DFT results

formula; space group; theory; calculated band gap [eV]
Ni-Au-In compound Ni2AuIn; P4/mmm; HSE; 0.00